Calculated properties

| formula | space group | case | theory | result |
|---|---|---|---|---|
| Ti3Mo2Pt | P4/mmm | at 4 GPa | MS2 | calculated band gap 0.0 eV |
| SrPdCuGe2 | I-4m2, #119 | at p = 4 GPa | HSE06 hybrid DFT | atomic volume 19 Å3/atom |
| MnAg2SnTe4 | I-42m, #121 | - | r2SCAN meta-GGA | average DOS within approximately ±0.2 eV of the Fermi level 0.043 states/eV per atom; spin polarization P close to the Fermi level 25.50 %; maximum local spin moment 4.504 Bohr magnetons |
| AgIr2Cu | P4/mmm, #123 | with the lattice vectors of RuIr2Cu | DFT (PBEsol) | ρλ perpendicular to the c-axis 4.337 10⁻¹⁶ Ω m²; c-axis resistivity–mean free path product 6.070 10⁻¹⁶ Ω m² |
| Be2Si2P3Sb | C2, #5 | - | HSE06 hybrid DFT | me* 0.28 m₀ |
| RbIn2TlSe4 | P-6m2, #187 | ε_biax = +2% in the (10-10) plane, all other strains zero | r2SCAN meta-GGA | strain energy Es 6.345 meV/atom; direction-averaged in-plane stress σip (positive for tension) 1.725 GPa |
| Zr4GeSi | I422 | -3% biaxial strain in the (100) plane | HISS | lowest optical phonon frequency at Γ (imaginary shown as negative) 144.1 cm-1 |
| LuSb2O4Cl | P4/mmm, #123 | biaxially strained by +2.4% in the (100) plane | LC-ωPBE | calculated band gap 6.4 eV |